DFT results

With LDA, we obtain for Pb2SnTiO6 (space group P4/mmm) a hole effective mass mh* harmonically averaged over directions of 0.454 m_e. Calculations on ordered In0.25Al0.75P (space group Pm) (at 0.5 GPa) with PBEsol yield a hole effective mass mh* harmonically averaged over directions of 0.368 m_e. Calculations on ScAl3O6 (space group Cm) (on the lattice of ScGa3O6) with mBJ yield a hole effective mass mh* harmonically averaged over directions of 1.892 m_e. Calculations on Li4PCl (space group R-3m) with WC (remark: doubtful) yield a hole effective mass mh* harmonically averaged over directions of 0.477 m_e. Calculations on BaPbZr2O6 (space group P4/mmm) (+1.5% uniaxial strain along [110]) with PBEsol (remark: doubtful) yield a hole effective mass mh* harmonically averaged over directions of 1.481 m_e. Calculations on Cs3ZnBr5 (space group I4/mcm) (-1.5% biaxial strain in the (001) plane) with PBEsol (remark: doubtful) yield a hole effective mass mh* harmonically averaged over directions of 1.686 m_e. Calculations on SrAl2HfO6 (space group Imm2) with PBE (remark: doubtful) yield a hole effective mass mh* harmonically averaged over directions of 1.216 m_e. Calculations on K3AgCr2O8 (space group P-3m1) with PBE (remark: doubtful) yield a hole effective mass mh* harmonically averaged over directions of 5.334 m_e. Calculations on WMoS4 (space group P-6m2) (-2.4% biaxial strain in the (0001) plane) with r2SCAN yield a hole effective mass mh* harmonically averaged over directions of 0.761 m_e. Calculations on AlN (space group P63/mmc) (+0.75% uniaxial strain along [11-20]) with PBEsol yield a hole effective mass mh* harmonically averaged over directions of 0.679 m_e, a strain-induced change in total energy of 0.770 meV per atom and a uniaxial stress (+ tensile, − compressive) of 3.963 GPa. With r2SCAN, we obtain for Pb5SnS4Se2 (space group C2/m) (+3% uniaxial strain along [010], other dimensions held) a hole effective mass mh* harmonically averaged over directions of 0.158 m_e. Calculations on TiSn3S4Se4 (space group Cm) with SCAN yield a hole effective mass mh* harmonically averaged over directions of 0.771 m_e. With revTPSS, we obtain for LaBiAl2O6 (space group P-3m1) (on the lattice of LaYAl2O6) a hole effective mass mh* harmonically averaged over directions of 1.893 m_e. With LDA, we obtain for RbNa5S6 (space group Amm2) a hole effective mass mh* harmonically averaged over directions of 1.241 m_e. Calculations on polar orthorhombic hafnium dioxide (space group Pca21) with r2SCAN yield a hole effective mass mh* harmonically averaged over directions of 1.898 m_e. Calculations on KScTi2O6 (space group I-42m) (at 12 GPa) with PBEsol yield a hole effective mass mh* harmonically averaged over directions of 1.018 m_e.